First-principles data

## ABC-type thermal ALD of Ru on Ru(0001) (A = Ru(CH2CHCHCH2)(CO)3, B = NH3, C = H2), doses: 10 Pa for 2 s then 100 Pa for 10 s then 100 Pa for 10 s, with 5 s purges
a mean-field microkinetic model on r2SCAN+rVV10//rev-vdW-DF2 (worse than guessing on published processes) results
remark: this model missed its lab check; the precursor already loosens a ligand as it lands; the model has no sink for the precursor's carbon, so any that stays limits growth; self-limited growth
net GPC (Ru, 400 °C): 3.5 atoms/nm²